{"formula": "Sr+Ge co-substituted AlN in the zinc blende structure (cation site fractions: Sr 8.33%, Ge 8.33%)", "case": "fully relaxed, single Al40Sr4Ge4N48 SQS", "xc": "PBEsol", "remark": "not checked against measurements", "energy relative to the wurtzite phase [meV per formula unit]": 26.5}
{"formula": "zinc blende ZnO with Na on 25% of the cation sites and In on 25% of the cation sites", "case": "stress-free, one quasi-random Zn24Na12In12O48 cell", "xc": "r2SCAN", "remark": "not checked against measurements; a structure has almost no gap, so the k-mesh may be too coarse", "energy relative to the wurtzite phase [meV per formula unit]": 49.3}
{"formula": "vacancy-compensated La-doped rocksalt Zn0.67Mg0.33O (La on 8.33% and vacancies on 4.17% of all cation sites)", "case": "fully relaxed, single Zn26Mg16La4O48 SQS", "xc": "PBEsol", "remark": "the same calculation in r2SCAN+rVV10 missed its lab check; a harder search found a lower structure", "energy relative to the wurtzite phase [meV per formula unit]": 62.1}
{"formula": "rock salt GaN with Be on 16.7% of the cation sites and Ge on 16.7% of the cation sites", "case": "stress-free, one quasi-random Ga32Be8Ge8N48 cell", "xc": "LDA", "remark": "the same calculation in r2SCAN+rVV10 missed its lab check", "energy relative to the wurtzite phase [meV per formula unit]": 837.9}
{"formula": "zinc blende ZnO with Al on 4.17% of the cation sites and compensating vacancies on 2.08% of the cation sites", "case": "stress-free, one quasi-random Zn45Al2O48 cell", "xc": "PBEsol", "remark": "not checked against measurements", "energy relative to the wurtzite phase [meV per formula unit]": 14.7}
{"formula": "Mg/Ge co-substituted AlN in the layered hexagonal phase, kept flat, with cation-site fractions of 8.33% and 8.33%, respectively", "case": "fully relaxed, single Al40Mg4Ge4N48 SQS", "xc": "LDA", "remark": "not checked against measurements", "energy relative to the wurtzite phase [meV per formula unit]": 188.9}
{"formula": "Be/Ge co-substituted AlN in the layered hexagonal phase, kept flat, with cation-site fractions of 16.7% and 16.7%, respectively", "case": "fully relaxed, single Al32Be8Ge8N48 SQS", "xc": "LDA", "remark": "not checked against measurements", "energy relative to the wurtzite phase [meV per formula unit]": 295.5}
{"formula": "Ca/Sn co-substituted GaN in the layered hexagonal phase, kept flat, with cation-site fractions of 16.7% and 16.7%, respectively", "case": "fully relaxed, single Ga32Ca8Sn8N48 SQS", "xc": "PBEsol", "remark": "not checked against measurements", "energy relative to the wurtzite phase [meV per formula unit]": 295.5}
{"formula": "zinc blende Al0.75Sc0.25N with Si on 2.08% of the cation sites and C on 2.08% of the anion sites", "case": "stress-free, one quasi-random Al35Sc12SiCN47 cell", "xc": "r2SCAN", "remark": "not checked against measurements", "energy relative to the wurtzite phase [meV per formula unit]": 93.7}
{"formula": "Al-doped layered hexagonal Zn0.67Mg0.33O with charge-compensating cation vacancies (Al on 4.17%, vacancies on 2.08% of cation sites), layers held flat", "case": "fully relaxed, single Zn29Mg16Al2O48 SQS", "xc": "LDA", "remark": "not checked against measurements", "energy relative to the wurtzite phase [meV per formula unit]": 30.4}
{"formula": "Ca/Ti co-substituted Al0.67Sc0.33N in the layered hexagonal phase, kept flat, with cation-site fractions of 2.08% and 2.08%, respectively", "case": "fully relaxed, single Al30Sc16TiCaN48 SQS", "xc": "r2SCAN", "remark": "not checked against measurements", "energy relative to the wurtzite phase [meV per formula unit]": 76.7}
{"formula": "NaCl-type ZnO with 25% Na and 25% Al substitution on the cation sublattice", "case": "fully relaxed, single Zn24Na12Al12O48 SQS", "xc": "r²SCAN+rVV10", "remark": "this method missed its lab check", "energy relative to the wurtzite phase [meV per formula unit]": -55.0}